Simulation summary

1. Ca2Pt6SiB (space group No. 166): r2SCAN R at λ = 450 nm 53 %, R at λ = 550 nm 55 %, R at λ = 633 nm 55 %, R at λ = 650 nm 55 %
2. TaF5 (space group No. 12): r2SCAN+rVV10 second-order elastic constant C11 46.7 GPa, second-order elastic constant C12 10.3 GPa, second-order elastic constant C13 6.4 GPa, second-order elastic constant C22 45.1 GPa, second-order elastic constant C23 9.0 GPa, second-order elastic constant C33 38.8 GPa
3. MnHfTiO6 (space group No. 102): r2SCAN+U pressure derivative of the band gap 23.1 meV/GPa, calculated band gap volume deformation potential -5.28 eV, calculated dE_g^dir/d ln V -5.28 eV, d ln M/d ln V 0.57, bulk modulus under hydrostatic loading 229 GPa
4. Y6RuZn5 (space group No. 65): r2SCAN absorptive part of the interband relative permittivity at 0.5 eV 75, absorptive part of the interband relative permittivity at 0.75 eV 34, absorptive part of the interband relative permittivity at 1 eV 20, absorptive part of the interband relative permittivity at 1.25 eV 16, absorptive part of the interband relative permittivity at 1.5 eV 16, absorptive part of the interband relative permittivity at 2 eV 16
5. Ni2CoS6 (space group No. 12): r2SCAN+rVV10 electronic density of states at the Fermi level N(EF) 0.27 per eV per atom
6. Sr2CuReO6 (space group No. 12): r2SCAN calculated smallest direct gap including spin–orbit coupling (SOC) 0.20 eV
7. C2H8AgN2O4Re (space group No. 2): r2SCAN+rVV10 mh* (8° from c) 1.0 m₀, effective mass of holes in the [111] direction 1.8 m₀, hole effective mass at 6° from [1−10] 36 m₀
8. CsGaH (space group No. 12): r2SCAN+rVV10 formation energy from the elements -0.25 eV atom⁻¹